Calculated properties

We ran r2SCAN on the (210) surface plane of Zr-Pt-Ga compound ZrPtGa (space group Pnma) and found that its surface formation energy is 1.59 J/m².
We ran r2SCAN on the (010) surface plane of hafnium zinc boride (Hf2ZnB2) (space group Cmmm) and found that its surface formation energy is 2.00 J/m².